DFT results

- trigonal Ba₃OSe₂ (space group P3̄m1): r2SCAN meta-GGA lowest Γ-point phonon frequency excluding acoustic modes (imaginary reported as negative) 47.12 cm^-1
- half-Heusler LiAlSn (space group F-43m): DFT-LDA lowest Γ-point phonon frequency excluding acoustic modes (imaginary reported as negative) 265.1 cm^-1
- rhombohedral Lu₂In₂GaN₅ (space group R3̄m): DFT (PBEsol) lowest Γ-point phonon frequency excluding acoustic modes (imaginary reported as negative) 53.49 cm^-1
- PbSn4Te5 (space group R-3m): DFT (PBEsol) lowest Γ-point phonon frequency excluding acoustic modes (imaginary reported as negative) 29.27 cm^-1
- WGa2 (space group Cmcm), on the lattice of WAl2: DFT (PBEsol) lowest Γ-point phonon frequency excluding acoustic modes (imaginary reported as negative) 100.1 cm^-1
- orthorhombic NbNi₂ (space group Immm), biaxial ε∥ = +3.6%, (001) plane: r2SCAN meta-GGA lowest Γ-point phonon frequency excluding acoustic modes (imaginary reported as negative) 151.8 cm^-1
- RuPSe (space group P21/c): optPBE-vdW lowest Γ-point phonon frequency excluding acoustic modes (imaginary reported as negative) 129.0 cm^-1
- rhombohedral MgAgCl₃ (space group R3̄): DFT-LDA lowest Γ-point phonon frequency excluding acoustic modes (imaginary reported as negative) 33.61 cm^-1, mean electronic dielectric constant ε∞ 3.813, n_avg (long-wavelength limit, mean over directions) 1.953, double refraction (ne − no) -0.029